DFT results

1. gas-phase protolysis TiCpCl3 + HBr → TiCpBrCl2 + HCl: transition-state theory with Eckart tunneling on PBE0-D3(BJ)//ωB97X-D3(BJ) (remark: the same calculation in ωB97M-V missed its lab check on rates) log10 of the rate constant in cm³ molecule⁻¹ s⁻¹ (100 °C, high-pressure limit) -21.0, log10 of the rate constant in cm³ molecule⁻¹ s⁻¹ (200 °C, high-pressure limit) -19.6, log10 of the rate constant in cm³ molecule⁻¹ s⁻¹ (300 °C, high-pressure limit) -18.6, log10 of the rate constant in cm³ molecule⁻¹ s⁻¹ (400 °C, high-pressure limit) -17.9
2. otherwise clean (110)-oriented GaSb surface, reaction PH2* → PH* + H* (decomposition of an adsorbed fragment; the group's H moves to a surface Sb atom that is three or more bonds from its site, and its P atom bonds to a surface Ga atom that is two bonds from its site) at two bonded surface atoms (Ga-PH2 and Sb-H), periodic surface cell, 1.58 nm²: transition-state theory on rev-vdW-DF2//r2SCAN+rVV10 (remark: r2SCAN+rVV10 missed its lab check on barriers; the surface rearranged as it relaxed) log10 of the rate constant of crossing the barrier in s⁻¹ (400 °C) 0.8, log10 of the rate constant of crossing the barrier in s⁻¹ (550 °C) 2.8, log10 of the rate constant of crossing the barrier in s⁻¹ (700 °C) 4.2
3. red copper oxide in Pn-3m, cubic, Na–Zn complex (Na_Cu–Zn_Cu), ground-state configuration in each charge state: HSE06 (remark: the supercell may bias an open shell's anisotropy; not checked against measurements) transition level above the valence band top at a hydrostatic volume change of +1.5% (0/-1) 1.841 eV, transition level above the valence band top at -2% biaxial strain in the (001) plane in the most favourable orientation (0/-1) 1.769 eV, transition level above the valence band top at +2% biaxial strain in the (001) plane in the most favourable orientation (0/-1) 1.731 eV, transition level above the valence band top at -1% strain under uniaxial stress along [110] in the most favourable orientation (0/-1) 1.807 eV, transition level above the valence band top at +1% strain under uniaxial stress along [110] in the most favourable orientation (0/-1) 1.811 eV
4. amorphous HfO2 on amorphous Al2O3, O atom (bonded to 3 Al at 1.77 to 1.83 Å; 2.3 Å from the defect's centre; 3.7 Å into the amorphous Al2O3 from the interface) at an O vacancy (charge 0; 3.1 Å into the amorphous Al2O3 from the interface) in a stack: r2SCAN ΔSCF on HSE06 geometries (remark: atoms' shifts narrowly missed their lab check; one small model of the interface) core-level O 1s binding-energy shift (relative to the same atom without the defect) 0.00 eV
5. α-In2Se3-type monolayer Ga2SSe2 (S-Ga-Se-Ga-Se, bottom to top), uniform polarization switching, lattice not relaxed along the path, polar form with fourfold metal below: PBEsol (remark: not checked against measurements) switching barrier (from the polar form) 113.99 meV per 5-atom cell, switching barrier (back from the reversed form) 81.77 meV per 5-atom cell
6. bare Cu(111) surface, C atom (bonded to 3 H and O; one of 4 alike) of intact adsorbed Si(OMe)4, coverage 1.14 × 10¹⁴ cm⁻²: r2SCAN on r2SCAN+rVV10 geometries (remark: the hole is probably overscreened in this small cell) Bader charge of C (with the core hole, counting its charge) -0.62 e, adsorbate's gain of Bader electrons with the core hole (which overstates the charge transfer) 0.40
7. hafnium zirconate in P2_1, monoclinic, substitutional Ag impurity at the Zr site (Ag_Zr), chemically ordered alloy: HSE06 zero phonon line (electron capture at charge -2) 2.93 eV, relaxation energy (electron capture at charge -2) 1.05 eV, mean phonon energy (electron capture at charge -2) 65 meV, lower bound on the Huang Rhys factor (electron capture at charge -2) 16.0, classical barrier to nonradiative capture (electron capture at charge -2) 0.84 eV, emission peak if radiative (electron capture at charge -2) 1.88 eV
8. bare w-ZnO(10-10), ordered monolayer of the carboxylic acid C12H24O3 (R-COOH → RCOO* + H*, R = 11-hydroxyundecyl, H* on a surface anion): BEEF-vdW on rev-vdW-DF2 geometries (remark: this kind of calculation missed its lab check) packing density with the lowest energy per molecule (out of 2.98, 3.98 and 4.47) 2.98 molecules/nm²
9. amorphous In-Ga oxide (In:Ga = 1:5), In atom (bonded to 6 O; 2.71 Å from the defect) at interstitial H (charge +1; as a hydroxyl; nearest metals Ga at 2.5 Å, Ga at 2.6 Å, In at 2.7 Å, Ga at 3.2 Å and Ga at 3.4 Å): HSE06 on r2SCAN geometries (remark: such values missed their lab check, which had only other elements; a learned potential made the glass; includes a lasting rearrangement of the glass) quadrupole coupling C_Q of ¹¹⁵In 142 MHz
10. cubic yttrium sesquioxide in Ia-3, cubic, Cl in an interstitial position (Cl_i), at the energy minimum of the migration path: r2SCAN (remark: a rival form or path lies close; not checked against measurements) lowest principal value of the elastic dipole (positive if it expands the crystal) (charge +1, Fermi level at the valence band top) 14.2 eV, middle principal value of the elastic dipole (positive if it expands the crystal) (charge +1, Fermi level at the valence band top) 18.2 eV, highest principal value of the elastic dipole (positive if it expands the crystal) (charge +1, Fermi level at the valence band top) 21.6 eV
11. AlP (F-43m) with C on 6.25% of the P sites (1.5×10²¹ cm⁻³), periodic array of neutral dopants, at the undoped r2SCAN lattice, no spin-orbit coupling: LAK on r2SCAN geometries (remark: not checked against measurements) dopant scattering potential for holes (rms matrix element times cell volume, between states 0.81 Å⁻¹ apart and 0.16 eV from the band edge) 22 eV Å³
12. In-Ga-Zn oxide (amorphous, 2:1:1 metal atomic ratio), 10 non-hydroxyl O atoms (those within 4 Å of the defect) at interstitial H (charge +1; as a hydroxyl; nearest metals Zn at 2.6 Å, In at 2.7 Å, In at 3.0 Å, In at 3.0 Å and In at 3.0 Å): r2SCAN (remark: not checked against measurements; a learned potential made the glass; includes a lasting rearrangement of the glass; without the cell's charged background, about 0.2 eV higher per unit of positive charge) mean initial-state O 1s binding-energy shift (relative to the same atoms without the defect) -0.16 eV